SrTiO$_{3}$/Y$_{x}$Bi$_{1-x}$GaO$_{3}$ (x = 0.5) heterojunction (substrate: Y$_{0.5}$Bi$_{0.5}$GaO$_{3}$(001)) / a dielectric-dependent hybrid with spin–orbit coupling (remark: this method failed a lab check: barrier for electrons) / conduction band step from the first layer to the second layer 1.488 eV
Hg$_{x}$Cd$_{1-x}$S (x = 0.1875)/ZnTe heterojunction (substrate: ZnTe(001)) / HSE06 with spin–orbit coupling / conduction band step from the first layer to the second layer 1.428 eV / valence band step from the second layer to the first layer -0.970 eV / computed energy gap of the first layer 1.531 eV / computed energy gap of the second layer 1.989 eV
YGa$_{x}$Sc$_{1-x}$O$_{3}$ (x = 0.5)/PbSn$_{x}$Ti$_{1-x}$O$_{3}$ (x = 0.25) heterojunction (substrate: SrTiO$_{3}$(001)) / a dielectric-dependent hybrid with spin–orbit coupling (remark: this method failed a lab check: barrier for electrons) / conduction band step from the first layer to the second layer -3.251 eV
AlP0.6875Sb0.3125/Ge on Ge(110) / HSE06 with spin–orbit coupling (remark: this method failed a lab check: barrier for electrons) / conduction band step from the first layer to the second layer 0.181 eV
BaZrO3/Sr0.5Pb0.5HfO3 on Sr0.5Pb0.5HfO3(001) / a dielectric-dependent hybrid with spin–orbit coupling (remark: this method failed a lab check: barrier for electrons) / conduction band step from the first layer to the second layer 0.119 eV
In$_{0.0625}$Ga$_{0.9375}$As$_{0.6875}$P$_{0.3125}$/AlAs$_{0.75}$P$_{0.125}$Sb$_{0.125}$ heterojunction (substrate: GaAs(001)) / HSE06 with spin–orbit coupling / conduction band step from the first layer to the second layer -0.066 eV / valence band step from the second layer to the first layer 0.236 eV / computed energy gap of the first layer 1.474 eV / computed energy gap of the second layer 1.644 eV
β-Al0.5Ga1.5O3/β-Al0.75Ga1.25O3 on β-Al0.5Ga1.5O3(001) / a dielectric-dependent hybrid with spin–orbit coupling / conduction band step from the first layer to the second layer 0.235 eV / computed energy gap of the first layer 5.547 eV / computed energy gap of the second layer 5.868 eV
AlSb/Al0.5625Ga0.4375Sb on InP0.6875Sb0.3125(001) / HSE06 with spin–orbit coupling / conduction band step from the first layer to the second layer 0.005 eV / valence band step from the second layer to the first layer -0.201 eV / computed energy gap of the first layer 1.419 eV / computed energy gap of the second layer 1.224 eV
InAs0.1875P0.3125Sb0.5/In0.3125Al0.1875Ga0.5As0.4375Sb0.5625 on GaSb(001) / HSE06 with spin–orbit coupling / conduction band step from the first layer to the second layer 0.196 eV / valence band step from the second layer to the first layer 0.028 eV / computed energy gap of the first layer 0.325 eV / computed energy gap of the second layer 0.549 eV
Si$_{1-x}$Ge$_{x}$ (x = 0.96875)/Si$_{1-x}$Ge$_{x}$ (x = 0.40625) heterojunction (substrate: Ge(110)) / HSE06 with spin–orbit coupling / conduction band step from the first layer to the second layer -0.190 eV / valence band step from the second layer to the first layer 0.337 eV / computed energy gap of the first layer 0.724 eV / computed energy gap of the second layer 0.870 eV
GaP/AlAs0.8125P0.1875 on GaP(001) / HSE06 with spin–orbit coupling / conduction band step from the first layer to the second layer -0.531 eV / valence band step from the second layer to the first layer -0.003 eV / computed energy gap of the first layer 2.218 eV / computed energy gap of the second layer 1.685 eV
KTaO$_{3}$/SrTiO$_{3}$ heterojunction (substrate: SrTiO$_{3}$(001)) / a dielectric-dependent hybrid with spin–orbit coupling (remark: this method failed a lab check: barrier for electrons) / conduction band step from the first layer to the second layer 0.121 eV
In0.3125Al0.6875As/InAs0.6875P0.3125 on InP(001) / HSE06 with spin–orbit coupling / conduction band step from the first layer to the second layer -0.813 eV / valence band step from the second layer to the first layer -0.265 eV / computed energy gap of the first layer 1.709 eV / computed energy gap of the second layer 0.631 eV
AgNbO$_{3}$/BaHf$_{x}$Ti$_{1-x}$O$_{3}$ (x = 0.5) heterojunction (substrate: KNbO$_{3}$(001)) / a dielectric-dependent hybrid with spin–orbit coupling (remark: this method failed a lab check: barrier for electrons) / conduction band step from the first layer to the second layer 1.109 eV
In$_{x}$Al$_{1-x}$N (x = 0.125)/Al$_{x}$Ga$_{1-x}$N (x = 0.1875) heterojunction (substrate: AlN(0001)) / HSE06 with spin–orbit coupling / conduction band step from the first layer to the second layer -0.362 eV / computed energy gap of the first layer 4.462 eV / computed energy gap of the second layer 3.693 eV
In$_{0.125}$Al$_{0.625}$Ga$_{0.25}$As/GaAs$_{1-x}$Sb$_{x}$ (x = 0.0625) heterojunction (substrate: GaAs$_{0.9375}$Sb$_{0.0625}$(110)) / HSE06 with spin–orbit coupling / conduction band step from the first layer to the second layer -0.368 eV / valence band step from the second layer to the first layer -0.393 eV / computed energy gap of the first layer 1.868 eV / computed energy gap of the second layer 1.107 eV
AlAs$_{1-x}$Sb$_{x}$ (x = 0.5)/In$_{x}$Ga$_{1-x}$As (x = 0.875) heterojunction (substrate: InP(001)) / HSE06 with spin–orbit coupling / conduction band step from the first layer to the second layer -1.062 eV / valence band step from the second layer to the first layer -0.134 eV / computed energy gap of the first layer 1.566 eV / computed energy gap of the second layer 0.369 eV
Si$_{1-x}$Sn$_{x}$ (x = 0.125)/Si$_{1-x}$Ge$_{x}$ (x = 0.53125) heterojunction (substrate: Si(110)) / HSE06 with spin–orbit coupling / conduction band step from the first layer to the second layer 0.331 eV / valence band step from the second layer to the first layer -0.037 eV / computed energy gap of the first layer 0.370 eV / computed energy gap of the second layer 0.663 eV
LaGaO3/Na0.5Ag0.5Ta0.75Nb0.25O3 on SrTiO3(001) / a dielectric-dependent hybrid with spin–orbit coupling (remark: this method failed a lab check: barrier for electrons) / conduction band step from the first layer to the second layer -2.039 eV
InAs$_{1-x}$Sb$_{x}$ (x = 0.375)/In$_{0.0625}$Al$_{0.25}$Ga$_{0.6875}$Sb heterojunction (substrate: GaSb(001)) / HSE06 with spin–orbit coupling (remark: a layer has next to no gap) / conduction band step from the first layer to the second layer 0.922 eV / valence band step from the second layer to the first layer -0.100 eV / computed energy gap of the first layer 0.022 eV / computed energy gap of the second layer 0.844 eV
In0.5625Ga0.4375As0.625Sb0.375/AlSb on InAs(001) / HSE06 with spin–orbit coupling / conduction band step from the first layer to the second layer 1.081 eV / valence band step from the second layer to the first layer 0.110 eV / computed energy gap of the first layer 0.228 eV / computed energy gap of the second layer 1.419 eV
In0.3125Al0.6875P/In0.5Al0.0625Ga0.4375P on GaP0.625Sb0.375(001) / HSE06 with spin–orbit coupling / conduction band step from the first layer to the second layer 0.169 eV / valence band step from the second layer to the first layer -0.235 eV / computed energy gap of the first layer 2.017 eV / computed energy gap of the second layer 1.951 eV
In$_{x}$Ga$_{1-x}$As (x = 0.1875)/GaAs heterojunction (substrate: GaAs(001)) / HSE06 with spin–orbit coupling / conduction band step from the first layer to the second layer 0.193 eV / valence band step from the second layer to the first layer 0.077 eV / computed energy gap of the first layer 1.035 eV / computed energy gap of the second layer 1.304 eV
PbTiO$_{3}$/Sr$_{x}$Pb$_{1-x}$HfO$_{3}$ (x = 0.5) heterojunction (substrate: PrScO$_{3}$(001)) / a dielectric-dependent hybrid with spin–orbit coupling (remark: this method failed a lab check: barrier for electrons) / conduction band step from the first layer to the second layer 1.559 eV
β-Ga$_{2}$O$_{3}$/β-AlIn$_{x}$Ga$_{1-x}$O$_{3}$ (x = 0.25) heterojunction (substrate: β-Ga$_{2}$O$_{3}$(010)) / a dielectric-dependent hybrid with spin–orbit coupling / conduction band step from the first layer to the second layer 0.623 eV / computed energy gap of the first layer 5.041 eV / computed energy gap of the second layer 5.733 eV
InAs$_{1-x}$P$_{x}$ (x = 0.9375)/MgSe heterojunction (substrate: InP(110)) / HSE06 with spin–orbit coupling (remark: this method failed a lab check: barrier for electrons) / conduction band step from the first layer to the second layer 0.785 eV
Al0.125Ga0.875Sb/In0.125Al0.875Sb on GaSb(001) / HSE06 with spin–orbit coupling / conduction band step from the first layer to the second layer 0.361 eV / valence band step from the second layer to the first layer 0.275 eV / computed energy gap of the first layer 0.716 eV / computed energy gap of the second layer 1.352 eV
Al0.75Ga0.25As0.25Sb0.75/In0.5625Ga0.4375As0.9375Sb0.0625 on InAs0.8125P0.1875(110) / HSE06 with spin–orbit coupling / conduction band step from the first layer to the second layer -1.344 eV / valence band step from the second layer to the first layer 0.074 eV / computed energy gap of the first layer 1.461 eV / computed energy gap of the second layer 0.192 eV
GaAs0.125Sb0.875/In0.1875Al0.8125As on InP(001) / HSE06 with spin–orbit coupling / conduction band step from the first layer to the second layer -0.053 eV / valence band step from the second layer to the first layer 1.147 eV / computed energy gap of the first layer 0.659 eV / computed energy gap of the second layer 1.753 eV
In0.4375Al0.375Ga0.1875Sb/In0.875Ga0.125Sb on InSb(001) / HSE06 with spin–orbit coupling (remark: a layer has next to no gap) / conduction band step from the first layer to the second layer -0.359 eV / valence band step from the second layer to the first layer -0.053 eV / computed energy gap of the first layer 0.388 eV / computed energy gap of the second layer -0.024 eV
Hg$_{0.1875}$Cd$_{0.8125}$S$_{0.625}$Se$_{0.375}$/CdS$_{1-x}$Se$_{x}$ (x = 0.9375) heterojunction (substrate: ZnTe(001)) / HSE06 with spin–orbit coupling / conduction band step from the first layer to the second layer 0.160 eV / valence band step from the second layer to the first layer -0.076 eV / computed energy gap of the first layer 1.329 eV / computed energy gap of the second layer 1.413 eV
GaAs$_{1-x}$Sb$_{x}$ (x = 0.5625)/GaAs$_{1-x}$Sb$_{x}$ (x = 0.8125) heterojunction (substrate: InP(001)) / HSE06 with spin–orbit coupling / conduction band step from the first layer to the second layer 0.172 eV / valence band step from the second layer to the first layer -0.235 eV / computed energy gap of the first layer 0.693 eV / computed energy gap of the second layer 0.630 eV